Calculated properties

Compound  System  Theory  Remark  Result
the aqueous cleavage of the B-F bond of [B(OH)F2-F]⁻ by water (helped by HF)  3 further explicit waters, etchant at 1 mol/L, dissociative path  ωB97M-V/SMD//B3LYP-D4  this method missed its lab check; rough, as its top isn't a saddle  Gibbs energy barrier at 25 °C (largest rise from the reactants or any minimum reached first) 84.1 kJ/mol; log10 of the Eyring rate per bond in s⁻¹ (25 °C, 1 mol/L of etchant) -1.9; log10 of the second-order Eyring rate constant per bond in L mol⁻¹ s⁻¹ (25 °C, dilute limit) -1.9
aqueous cleavage of the Si-N bond of Si(NH2)2(OH)-NHSiH3 (a cluster model of silicon nitride) by H2O2 (keeping its O-O bond)  explicit solvation by 3 further H2O, 1 mol dm⁻³ etchant, by an associative mechanism  r²SCAN-D4/SMD//B3LYP-D4  this method missed its lab check; ωB97M-V's Si-N barriers are far below those from measured etch rates  Gibbs energy barrier at 25 °C (largest rise from the reactants or any minimum reached first) 52.8 kJ/mol; log10 of the Eyring rate per bond in s⁻¹ (25 °C, 1 mol/L of etchant) 3.5
the aqueous cleavage of the Si-O bond of Si(OH)F2-OSiH3 (a cluster model of SiO2) by HF2⁻ with NH4⁺  3 further explicit waters, etchant at 1 mol/L, its parts already together, an alternative to the lowest path found, associative path  ωB97M-V/C-PCM//B3LYP-D4  this method missed its lab check  Gibbs energy barrier at 25 °C (largest rise from the reactants or any minimum reached first) 43.4 kJ/mol
SiF3-N(SiH3)2 + H2O reaction in aqueous solution (Si–N cleavage, silicon nitride cluster model)  associative route in pure H₂O, 3 explicit waters in addition to the reactants  LC-ωPBE-D3(BJ)/SMD//B3LYP-D4  this method missed its lab check; ωB97M-V's Si-N barriers are far below those from measured etch rates  Gibbs energy barrier at 25 °C (largest rise from the reactants or any minimum reached first) 32.8 kJ/mol; log10 of the Eyring rate per bond in s⁻¹ (25 °C, in pure water) 7.1